## a-In–Ga–Zn–O with cation ratio In:Ga:Zn = 1:1:4, In atom (with a share of the trapped electrons; neighbours O at 2.06, 2.09 and 2.13 Å; nearest metal Zn at 2.76 Å; 1.78 Å from the defect) at an O vacancy (charge 0; the missing O was bonded to 1 In and 2 Zn; nearest metals Zn at 1.6 Å, Zn at 1.7 Å, In at 1.8 Å, Zn at 2.8 Å and In at 3.0 Å)
r²SCAN results
remark: a learned potential made the glass
gain of s electrons in the atom's sphere (relative to the same atom without the defect): 0.08

## indium gallium oxide (amorphous, 2 In per 1 Ga), In atom (with a share of the trapped electrons; neighbours O at 2.17, 2.21, 2.23, 2.34 and 2.37 Å; nearest metal Ga at 3.08 Å; 1.86 Å from the defect) at an O vacancy (charge 0; the missing O was bonded to 2 In and 1 Ga; nearest metals Ga at 1.5 Å, In at 1.9 Å, In at 2.4 Å, In at 3.2 Å and Ga at 3.3 Å)
r²SCAN results
remark: a learned potential made the glass
gain of s electrons in the atom's sphere (relative to the same atom without the defect): 0.06

## gallium zinc oxide (amorphous, 1 Ga per 2 Zn), Zn atom (with a share of the trapped electrons; neighbours O at 1.93, 1.98 and 2.08 Å; nearest metal Zn at 2.43 Å; 1.8 Å from the defect) at an O vacancy (charge 0; the missing O was bonded to 1 Ga and 3 Zn; nearest metals Zn at 1.4 Å, Zn at 1.8 Å, Zn at 1.8 Å, Ga at 3.2 Å and Zn at 3.2 Å)
r²SCAN results
remark: a learned potential made the glass; includes a lasting rearrangement of the glass
gain of s electrons in the atom's sphere (relative to the same atom without the defect): 0.08

## gallium zinc oxide (amorphous, 1 Ga per 5 Zn), Ga atom (with a share of the trapped electrons; neighbours O at 1.89, 1.90 and 1.90 Å; nearest metal Zn at 2.42 Å; 1.62 Å from the defect) at an O vacancy (charge 0; the missing O was bonded to 1 Ga and 3 Zn; nearest metals Zn at 1.6 Å, Ga at 1.6 Å, Zn at 2.4 Å, Zn at 2.4 Å and Ga at 3.2 Å)
r²SCAN results
remark: a learned potential made the glass
gain of s electrons in the atom's sphere (relative to the same atom without the defect): 0.10

## a-In–Ga–Zn–O with cation ratio In:Ga:Zn = 1:3:2, In atom (with a share of the trapped electrons; neighbours O at 2.19, 2.26, 2.28, 2.33 and 2.39 Å; nearest metal Zn at 2.76 Å; 1.8 Å from the defect) at an O vacancy (charge 0; the missing O was bonded to 1 In and 2 Zn; nearest metals Zn at 1.8 Å, In at 1.8 Å, Zn at 1.8 Å, In at 3.4 Å and In at 3.4 Å)
r²SCAN results
remark: a learned potential made the glass
gain of s electrons in the atom's sphere (relative to the same atom without the defect): 0.12

## amorphous In-Zn oxide (In:Zn = 2:1), In atom (with a share of the trapped electrons; neighbours O at 2.12, 2.15, 2.28 and 2.56 Å; nearest metal In at 2.97 Å; 4.5 Å from the defect) at interstitial H (charge -1; as a hydroxyl; nearest metals Zn at 2.5 Å, Zn at 2.6 Å, In at 2.7 Å, In at 2.8 Å and In at 2.9 Å)
r²SCAN results
remark: a learned potential made the glass; metals trap two of the electrons, and in HSE06 such forms are almost never as stable as charge +1; includes a lasting rearrangement of the glass
gain of s electrons in the atom's sphere (relative to the same atom without the defect): 0.08

## a-In–Ga–Zn–O with cation ratio In:Ga:Zn = 3:1:2, In atom (with a share of the trapped electrons; neighbours O at 2.15, 2.17 and 2.41 Å; nearest metal Zn at 2.99 Å; 1.99 Å from the defect) at an O vacancy holding one H (charge -1; as H on metal; the missing O was bonded to 1 In and 3 Zn; nearest metals Zn at 1.7 Å, Zn at 1.9 Å, In at 2.0 Å, Zn at 2.1 Å and Zn at 3.3 Å)
r²SCAN results
remark: a learned potential made the glass; it may ionize in a larger cell; metals trap two of the electrons, and in HSE06 such forms are almost never as stable as charge +1
gain of s electrons in the atom's sphere (relative to the same atom without the defect): 0.25

## a-In–Ga–Zn–O with cation ratio In:Ga:Zn = 1:1:2, Ga atom (with a share of the trapped electrons; neighbours O at 1.88, 1.89 and 1.90 Å; nearest metal In at 2.67 Å; 1.61 Å from the defect) at an O vacancy (charge 0; the missing O was bonded to 1 In, 1 Ga and 2 Zn; nearest metals Ga at 1.6 Å, In at 1.6 Å, Zn at 2.7 Å, Zn at 2.9 Å and Ga at 3.1 Å)
r²SCAN results
remark: a learned potential made the glass
gain of s electrons in the atom's sphere (relative to the same atom without the defect): 0.08

## amorphous In-Ga oxide (In:Ga = 3:1), In atom (with a share of the trapped electrons; neighbours O at 2.13, 2.20, 2.22 and 2.37 Å; nearest metal In at 2.88 Å; 4.44 Å from the defect) at interstitial H (charge -1; as a hydroxyl; nearest metals In at 2.5 Å, Ga at 2.7 Å, In at 2.8 Å, In at 2.8 Å and In at 3.1 Å)
r²SCAN results
remark: a learned potential made the glass; metals trap two of the electrons, and in HSE06 such forms are almost never as stable as charge +1
gain of s electrons in the atom's sphere (relative to the same atom without the defect): 0.11

## amorphous Ga2O3, Ga atom (with a share of the trapped electrons; neighbours O at 1.82, 1.92 and 1.95 Å; nearest metal Ga at 2.33 Å; 3.89 Å from the defect) at interstitial H (charge -1; as a hydroxyl; nearest metals Ga at 2.5 Å, Ga at 2.5 Å, Ga at 2.8 Å, Ga at 2.9 Å and Ga at 3.1 Å)
r²SCAN results
remark: a learned potential made the glass; metals trap two of the electrons
gain of s electrons in the atom's sphere (relative to the same atom without the defect): 0.13

## amorphous InGaZnO4, In atom (with a share of the trapped electrons; neighbours O at 2.12, 2.13, 2.21 and 2.27 Å; nearest metal In at 2.83 Å; 1.78 Å from the defect) at an O vacancy with one H 3.5 Å away (charge -1; as H on metal; the missing O was bonded to 3 In and 1 Ga; the metals nearest to the vacant site are In at 1.6 Å, In at 1.8 Å, In at 2.2 Å, Zn at 3.5 Å and Ga at 3.6 Å)
r²SCAN results
remark: a learned potential made the glass; metals trap two of the electrons, and in HSE06 such forms are almost never as stable as charge +1
gain of s electrons in the atom's sphere (relative to the same atom without the defect): 0.07

## a-In–Ga–Zn–O with cation ratio In:Ga:Zn = 2:1:2, Zn atom (with a share of the trapped electrons; neighbours O at 1.95 and 2.05 Å; H at 1.69 Å; nearest metal In at 2.54 Å; 1.69 Å from the defect) at an O vacancy with one H 2.2 Å away (charge -1; as H on metal; the missing O was bonded to 2 In and 1 Zn; the metals nearest to the vacant site are Zn at 1.7 Å, In at 2.0 Å, In at 2.4 Å, Zn at 2.9 Å and Ga at 3.5 Å)
r²SCAN results
remark: a learned potential made the glass; metals trap two of the electrons, and in HSE06 such forms are almost never as stable as charge +1
gain of s electrons in the atom's sphere (relative to the same atom without the defect): 0.10

## a-In–Ga–Zn–O with cation ratio In:Ga:Zn = 2:3:1, Ga atom (with a share of the trapped electrons; neighbours O at 1.88, 1.88 and 2.07 Å; nearest metal In at 2.72 Å; 1.45 Å from the defect) at an O vacancy (charge 0; the missing O was bonded to 2 In and 1 Ga; nearest metals Ga at 1.5 Å, In at 2.4 Å, In at 2.5 Å, Zn at 2.9 Å and Ga at 2.9 Å)
r²SCAN results
remark: a learned potential made the glass
gain of s electrons in the atom's sphere (relative to the same atom without the defect): 0.13

## gallium zinc oxide (amorphous, 5 Ga per 1 Zn), Ga atom (with a share of the trapped electrons; neighbours O at 1.84, 1.90 and 1.96 Å; nearest metal Ga at 2.39 Å; 1.56 Å from the defect) at an O vacancy (charge 0; the missing O was bonded to 3 Ga; nearest metals Ga at 1.5 Å, Ga at 1.6 Å, Ga at 2.8 Å, Ga at 3.1 Å and Ga at 3.7 Å)
r²SCAN results
remark: a learned potential made the glass
gain of s electrons in the atom's sphere (relative to the same atom without the defect): 0.10

## a-In–Ga–Zn–O with cation ratio In:Ga:Zn = 10:1:1, In atom (with a share of the trapped electrons; neighbours O at 2.17, 2.20, 2.25 and 2.27 Å; nearest metal In at 2.98 Å; 1.91 Å from the defect) at an O vacancy holding one H (charge -1; as H on metal; the missing O was bonded to 4 In; nearest metals In at 1.7 Å, In at 1.9 Å, In at 2.6 Å, In at 2.6 Å and In at 4.0 Å)
r²SCAN results
remark: a learned potential made the glass; it may ionize in a larger cell; metals trap two of the electrons, and in HSE06 such forms are almost never as stable as charge +1
gain of s electrons in the atom's sphere (relative to the same atom without the defect): 0.07

## indium zinc oxide (amorphous, 1 In per 3 Zn), Zn atom (with a share of the trapped electrons; neighbours O at 2.01, 2.02 and 2.05 Å; nearest metal In at 2.70 Å; 1.18 Å from the defect) at an O vacancy (charge 0; the missing O was bonded to 2 In and 1 Zn; nearest metals Zn at 1.2 Å, In at 1.9 Å, In at 2.1 Å, Zn at 3.2 Å and Zn at 3.4 Å)
r²SCAN results
remark: a learned potential made the glass
gain of s electrons in the atom's sphere (relative to the same atom without the defect): 0.09

## indium zinc oxide (amorphous, 1 In per 2 Zn), Zn atom (with a share of the trapped electrons; neighbours O at 1.96, 2.02 and 2.06 Å; nearest metal Zn at 2.46 Å; 1.78 Å from the defect) at an O vacancy holding one H (charge -1; as H on metal; the missing O was bonded to 5 Zn; nearest metals Zn at 1.8 Å, Zn at 1.9 Å, Zn at 2.1 Å, Zn at 2.2 Å and Zn at 2.3 Å)
r²SCAN results
remark: a learned potential made the glass; it may ionize in a larger cell; metals trap two of the electrons, and in HSE06 such forms are almost never as stable as charge +1
gain of s electrons in the atom's sphere (relative to the same atom without the defect): 0.06

## amorphous In2O3, In atom (with a share of the trapped electrons; neighbours O at 2.10, 2.18 and 2.26 Å; nearest metal In at 2.85 Å; 2.63 Å from the defect) at interstitial H (charge -1; as a hydroxyl; nearest metals In at 2.6 Å, In at 2.7 Å, In at 2.8 Å, In at 3.5 Å and In at 3.6 Å)
r²SCAN results
remark: a learned potential made the glass; the structure isn't a minimum in HSE06; it may ionize in a larger cell; metals trap two of the electrons, and in HSE06 such forms are almost never as stable as charge +1; includes a lasting rearrangement of the glass
gain of s electrons in the atom's sphere (relative to the same atom without the defect): 0.19